Mg2O4Zr [No. 227]
functional: r²SCAN
V/N: 11.5 A^3/atom

O4SiSn [No. 65], +1.5% shear strain between [010] and [100]
functional: GGA-PBEsol
average electron effective mass: 0.27 m_e

SSeW, nanosheet, -1.6% biaxial strain in its plane
functional: Stillinger-Weber (force field)
remark: without LO-TO splitting
highest Γ-point phonon frequency: 482 1/cm

AsCuK2 [No. 63], -2.25% biaxial strain in the (001) plane, other dimensions held
functional: GGA-PBE
lowest optical-branch frequency at the BZ center (negative for an imaginary mode): 64.63 1/cm